Computed values

PNO (space group P3$_{2}$), C at the N position (C$_{\mathrm{N}}$), 16.7% C | r2SCAN | net spin magnetic moment per cell: 1 μB | largest single-site spin moment (m$_{max}$): 0.421 μB